DFT results

According to r2SCAN ΔSCF on r2SCAN+rVV10 geometries, a Hf atom (in C9H16HfN2; bonded to 2 N and 5 C, and to O of the surface) of the adsorbed product of the step O-Hf(C5H5)(NMe2)2* + H → O-Hf(C5H5)(NMe2)(NMeCH2)* + H2 (earlier: HfCp(NMe2)3 binds at O-H and loses NMe2 as HNMe2) on OH-terminated α-cristobalite SiO2(101) bearing 4.9 single Si–OH groups per square nanometer (coverage = 0.61/nm2) (remark: its lab check passed, but had no case like this; its calibration, in a metal, may not carry over; the product may have lower forms; less sure for a transition metal in a compound) has a Hf 4f7/2 core-level binding energy (CLBE, from the surface's pre-adsorption vacuum level, aligned to one measured peak) of 21.18 eV. According to DFT-r2SCAN, Sn migration by the vacancy mechanism in Al [Fm-3m] (path: the lowest for long-range travel, on Al's site, paired with a vacancy of Al) has a migration barrier of 0.89 eV. According to RPBE ΔSCF on r2SCAN+rVV10 geometries, a surface Ti atom (bonded to 8 Si, and to O of the adsorbate; 0.1 Å above the adsorbate-free surface's top heavy atom) beside intact adsorbed O2 on bare C54-TiSi2(001) (coverage 0.64 per nm²) (remark: its lab check passed, but had no case like this; the thin slab distorts; the surface is metastable, as it has a lower form; its calibration, in a metal, may not carry over; at best metastable, as a reacted form is lower) has a binding energy of the Ti 2p3/2 photoemission line (zero at the Fermi level, calibrated using one measured line) of 454.16 eV. At the RPBE//r2SCAN+rVV10 level, the reaction OH* + CF3COOH → O2CCF3* + H2O (surface group's replacement) on hydroxylated monoclinic ZrO2(-111) with 4.5 bridging OH/nm² (1.33 nm² surface cell) (remark: not checked against measurements; a more strongly bound state lies off this path) shows a binding energy before reaction (negative if bound) of -0.38 eV. At the PBE0-D3(BJ)//ωB97X-D3(BJ) level, the gas-phase dissociative electron attachment e⁻ + AlMe2(OMe) → AlMe2⁻ + OCH3 (remark: not checked against measurements) shows a minimum energy thermochemically required for the reaction at 0 K of 3.93 eV. At the DFT-HSE06 level, a Fe-on-Hf substitution (FeHf) in m-HfO2 (charge -1, spin 5/2, about C1 symmetry, nucleus: O with 1 Fe at 1.96 Å and 2 Hf at 2.02 to 2.11 Å, 1.96 Å from the atom with the most spin) shows a ¹⁷O HFC principal value A_ii (lowest in magnitude) of -10.8 MHz, a ¹⁷O HFC principal value A_ii (second largest in magnitude) of -12.3 MHz, a ¹⁷O A-tensor eigenvalue of largest magnitude of -20.2 MHz and a core-polarization contribution to the ¹⁷O isotropic hyperfine coupling constant of 3.73 MHz. At the PBEsol ΔSCF on r2SCAN+rVV10 geometries level, a Cl atom (in HCl, which has no bond to the surface; bonded to H; accepting an H bond from O, donating an H bond to O) of reacted PCl3 (split into Cl2P (on O) and HCl (with H from the slab, with no bond to the surface)) on hydroxylated (0001) surface of α-Al2O3 with a bridging OH density of 15.3 nm⁻² (coverage = 0.73/nm2) (remark: its lab check passed, but had no case like this; other products may be lower) shows a Cl 2p3/2 core-level binding energy (CLBE, from the surface's pre-adsorption vacuum level, aligned to one measured peak) of 202.93 eV. At the rev-vdW-DF2 level, CCCHCH(O)O adsorbed on the W(110) surface (remark: this method missed its lab check) shows an energy of formation from CH4(g), H2O(g) and H2(g) of 2.04 eV.